Within r2SCAN, LaAu$_3$Ga$_2$ [C2/m] is found to have an average Bader volume of La of 22.2 Å^3, an average Bader volume of Au of 23.4 Å^3 and an average Bader volume of Ga of 15.0 Å^3.